Calculated properties

crystal & case & theory & remark & q for all EF within the Si band gap [e] \\
\hline
Si dangling bond (backed by two Si and one O) with Al in place of the Si near the interface of HfO2/SiO2 on Si(001) & d = 0.5 Å into Si, interface 4: lower Si(001)/SiO₂ & r2SCAN & one site in one model; shallow levels aren't counted & 0.00 \\